When NbO⁻ formation by gas-phase elimination of atomic F from NbOF⁻ is calculated with ωB97M-V//ωB97X-D3(BJ) (remark: not checked against measurements; a ground state's spin is unsure), the dissociation energy D_0 is 6.10 eV.